DFT results

DFT-PBEsol predicts that Al₅AgTi₄ [P4/mmm] (+2.4% strain applied along the [001] axis) has a reflectance at 589 nm of 52.03 %, a refractive index at 589 nm of 3.288, an extinction coefficient at 589 nm of 3.005, a refractive index at 193 nm of 1.222 and an extinction coefficient at 193 nm of 2.586. DFT-r2SCAN predicts that PdNi₂Ta [Pmmn] has a reflectance at 589 nm of 54.45 %, a refractive index at 589 nm of 4.386, an extinction coefficient at 589 nm of 3.083, a refractive index at 193 nm of 1.400 and an extinction coefficient at 193 nm of 2.213. TPSS gives Mn2FeGaN [P4/mmm] a reflectance at 589 nm of 46.97 %, a refractive index at 589 nm of 3.695, an extinction coefficient at 589 nm of 2.414, a refractive index at 193 nm of 0.962 and an extinction coefficient at 193 nm of 2.029. DFT-r2SCAN predicts that Al₂In₂NAs₃ [P3m1] (using the In₂Ga₂NAs₃ cell parameters) has a reflectance at 589 nm of 29.22 %, a refractive index at 589 nm of 3.311, an extinction coefficient at 589 nm of 0.357, a refractive index at 193 nm of 1.512 and an extinction coefficient at 193 nm of 2.498. TPSS predicts that Nb4InGaC2 [P-6m2] has a reflectance at 589 nm of 48.95 %, a refractive index at 589 nm of 3.898, an extinction coefficient at 589 nm of 2.560, a refractive index at 193 nm of 2.061 and an extinction coefficient at 193 nm of 2.729. G0W0+BSE gives 8H-silicon carbide (strained +3.6% in shear between [112̄0] and [11̄00]) a reflectance at 589 nm of 21.12 % and a refractive index at 589 nm of 2.701. In the lab, unstrained SiC (6H, P63mc) shows a refractive index of 2.6 (visible range). DFT-PBEsol predicts that Al₂NbTi₃N₂ [P3m1] has a reflectance at 589 nm of 49.12 %, a refractive index at 589 nm of 4.019, an extinction coefficient at 589 nm of 2.531, a refractive index at 193 nm of 1.648 and an extinction coefficient at 193 nm of 2.637. DFT (LDA) gives NbIr [P4/mmm] (-2% uniaxial strain along [001]) a reflectance at 589 nm of 59.42 %, a refractive index at 589 nm of 4.803, an extinction coefficient at 589 nm of 3.697, a refractive index at 193 nm of 1.207 and an extinction coefficient at 193 nm of 2.748. r2SCAN+rVV10 predicts that SnZrS₂Te₂ [P3̄m1] has a reflectance at 589 nm of 35.06 %, a refractive index at 589 nm of 3.638, an extinction coefficient at 589 nm of 0.947, a refractive index at 193 nm of 1.435 and an extinction coefficient at 193 nm of 2.065. TASK predicts that Zr3Pt2Si4 [C2/m] (+0.75% biaxial strain in the (010) plane) has a reflectance at 589 nm of 52.44 %, a refractive index at 589 nm of 3.459, an extinction coefficient at 589 nm of 3.035, a refractive index at 193 nm of 2.006 and an extinction coefficient at 193 nm of 2.143. DFT-r2SCAN predicts that Ti2NbMn3 [P4/mmm] (-1.5% uniaxial strain along [001]) has a reflectance at 589 nm of 56.95 %, a refractive index at 589 nm of 5.073, an extinction coefficient at 589 nm of 3.203, a refractive index at 193 nm of 0.744 and an extinction coefficient at 193 nm of 2.689. TM gives Ag₄Mg₂Ba [I4/mmm] a reflectance at 589 nm of 69.37 %, a refractive index at 589 nm of 1.349, an extinction coefficient at 589 nm of 3.478, a refractive index at 193 nm of 0.826 and an extinction coefficient at 193 nm of 1.313. DFT-PBEsol gives Pt₄Rh₃Mo [I4/mmm] a reflectance at 589 nm of 73.00 %, a refractive index at 589 nm of 2.951, an extinction coefficient at 589 nm of 5.302, a refractive index at 193 nm of 1.012 and an extinction coefficient at 193 nm of 1.864. DFT-PBEsol gives La2CoNiCu2Si4 [P4mm] (+1.5% biaxial strain in the (110) plane) a reflectance at 589 nm of 47.32 %, a refractive index at 589 nm of 2.525, an extinction coefficient at 589 nm of 2.597, a refractive index at 193 nm of 1.718 and an extinction coefficient at 193 nm of 2.305. HSE06+BSE predicts that Y₂Sr₂O₅ [P4/mmm] has a reflectance at 589 nm of 12.02 % and a refractive index at 589 nm of 2.062. DFT-r2SCAN predicts that TaV₅SiC₃ [P3m1] has a reflectance at 589 nm of 54.27 %, a refractive index at 589 nm of 3.126, an extinction coefficient at 589 nm of 3.213, a refractive index at 193 nm of 1.701 and an extinction coefficient at 193 nm of 2.500.